Simulation summary

Calculations on K$_2$Li$_4$SbAs in Pmm2, No. 25 with PBE0-1/3 yield an E$_{mix}$ (ref. KLi$_2$As and KLi$_2$Sb, both Pmmn) of 7.756 meV/atom.